First-principles data

We ran r2SCAN on HSE06 geometries on the point defect P_Al in alpha-aluminum(III) oxide (charge -1, spin 1/2, about C3 symmetry, nucleus: Al with 6 O at 1.79 to 2.06 Å, 2.96 Å from the atom with the most spin, mean of 3 alike) (remark: the isotropic part lacks core polarization) and found that its isotropic component of the aluminum-27 hyperfine interaction is 3.22 MHz and its b(²⁷Al) = (A∥ − A_iso)/2 is 0.63 MHz.
When the point defect Si_Al in wurtzite aluminium nitride (charge 0, spin 1/2, about Cs symmetry, nucleus: Al with 4 N at 1.88 to 1.95 Å, 2.85 Å from the atom with the most spin, mean of 2 alike) is calculated with DD-PBE0 on HSE06 geometries (remark: this charge is never the stable one; the isotropic part lacks core polarization), the isotropic component of the aluminum-27 hyperfine interaction is 10.0 MHz and the b(²⁷Al) = (A∥ − A_iso)/2 is 8.15 MHz.